Computed values

monoclinic tungsten aluminum oxide WAlO₄ (C2/m, no. 12), (110) surface, 14.5 Å film; DFT-LDA; conduction band minimum below the vacuum level: 4.97 eV
trigonal SrCsSbBr₆ (P312, no. 149), (112̄0) surface, 11.4 Å film; DFT-LDA (remark: doubtful: the cells may differ in a second way, such as a distortion that only some of them made, so their differences needn't come from the stated change); conduction band minimum below the vacuum level: 4.21 eV
orthorhombic InCaClBr₂ (Cmcm, no. 63), (110) surface, 12.2 Å film; GGA-PBEsol; conduction band minimum below the vacuum level: 2.99 eV
BaAgInP2 (C2/m), (001) surface, 9.1 Å film; HSE; conduction band minimum below the vacuum level: 2.27 eV
tetragonal TiSr₂O₃F₂ (P4/nmm, no. 129), (100) surface, 5.6 Å film; HSE; conduction band minimum below the vacuum level: 1.92 eV
rhombohedral lithium barium arsenide Li₄BaAs₂ (R3̄m, no. 166), (112̄0) surface, 11.1 Å film; WC; conduction band minimum below the vacuum level: 2.78 eV
rhombohedral Ba₂SeTe (R3̄m, no. 166), (112̄0) surface, 4.8 Å film; HSE; conduction band minimum below the vacuum level: 1.67 eV
trigonal indium telluride In₂Te (P3̄m1, no. 164), (0001) surface, 5.5 Å film; r²SCAN; conduction band minimum below the vacuum level: 3.40 eV
tetragonal HgTl₂GeTe₄ (I4̄2m, no. 121), (100) surface, 4.2 Å film; HSE; conduction band minimum below the vacuum level: 4.25 eV
cubic sodium lead iridium hydride NaPbIrH₆ (F4̄3m, no. 216), (110) surface, 5.2 Å film; r²SCAN; conduction band minimum below the vacuum level: 2.48 eV
Ga₂TeS, free-standing 2D crystal; r2SCAN+D4; conduction band minimum below the vacuum level: 4.01 eV
MgSn4ZnO6, neutral Mg-on-Sn antisite (site 3 of 4) in a sheet, 36-atom cell; HSE03 (remark: doubtful); conduction band minimum below the vacuum level: 2.43 eV
BiIn3S6 (P21/m), (010) surface, 5.8 Å film; r²SCAN; conduction band minimum below the vacuum level: 4.81 eV
triclinic gold gallium telluride AuGaTe₃ (P1̄, no. 2), (010) surface, 12.8 Å film; HSE; conduction band minimum below the vacuum level: 4.48 eV
monoclinic scandium lead bismuth oxide ScPb₂BiO₆ (P2₁/c, no. 14), (010) surface, 8.8 Å film; r2SCAN+rVV10; conduction band minimum below the vacuum level: 4.75 eV
barium aluminum sulfide BaAl₂S₄, thin (100)-oriented layer, about 8 Å thick (on the ordered crystal's own axes), with Te for the outermost S; optB88-vdW; conduction band minimum below the vacuum level: 3.33 eV
orthorhombic Cd₃S₂Se (Fdd2, no. 43), (010) surface, 6.3 Å film; GGA-PBEsol; conduction band minimum below the vacuum level: 4.12 eV
orthorhombic Ag₂TeS (Cmc2₁, no. 36), (100) surface, 4.4 Å film; HSE; conduction band minimum below the vacuum level: 3.48 eV
trigonal magnesium cadmium zinc oxide Mg₂CdZnO₄ (P3m1, no. 156), (112̄0) surface, 5.0 Å film; GGA-PBEsol; conduction band minimum below the vacuum level: 3.88 eV
monoclinic Cs₂Ge₃Te₅ (C2/m, no. 12), (010) surface, 4.3 Å film; DFT-LDA; conduction band minimum below the vacuum level: 3.81 eV
BeZn4S5 (R3m), (11-20) surface, 7.4 Å film; HISS; conduction band minimum below the vacuum level: 2.87 eV
orthorhombic SnZrS₂Se₂ (Pmn2₁, no. 31), free-standing 2D crystal, 2 layers; HSE06+D3(BJ); conduction band minimum below the vacuum level: 6.02 eV
InSbSnS (R3m), (11-20) surface, 9.5 Å film; r²SCAN; conduction band minimum below the vacuum level: 3.88 eV
monoclinic yttrium scandium indium nitride YScIn₂N₄ (P2₁/m, no. 11), (010) surface, 8.3 Å film; SOGGA; conduction band minimum below the vacuum level: 3.85 eV
In2Al3PAs4 (Cm), (010) surface, 8.2 Å film; GGA-PBEsol; conduction band minimum below the vacuum level: 4.15 eV
copper bismuth oxide CuBiO₃, thin (001)-oriented layer, about 13 Å thick (on the ordered crystal's own axes), with As for the outermost Bi; HSE; conduction band minimum below the vacuum level: 5.51 eV
tetragonal HgK₂GeSe₄ (I4̄2m, no. 121), (100) surface, 15.9 Å film; r2SCAN+SOC; conduction band minimum below the vacuum level: 3.76 eV
ilmenite-type ZnSiO₃, (112̄0) surface, 7.1 Å film; optB88-vdW; conduction band minimum below the vacuum level: 3.99 eV
monoclinic indium manganese fluoride InMnF₃ (C2/m, no. 12), (100) surface, 16.2 Å film; HISS (remark: not the ground state); conduction band minimum below the vacuum level: 2.60 eV
orthorhombic indium gallium arsenide In₂GaAs₃ (C222₁, no. 20), (110) surface, 17.0 Å film; HSEsol; conduction band minimum below the vacuum level: 3.78 eV
potassium zinc phosphide KZnP, thin (112̄0)-oriented layer, about 8 Å thick, with Na for the outermost K; GGA-PBEsol; conduction band minimum below the vacuum level: 3.17 eV
Cd3SnSe4 (I-42m), (100) surface, 9.4 Å film; r2SCAN+D3(BJ); conduction band minimum below the vacuum level: 5.22 eV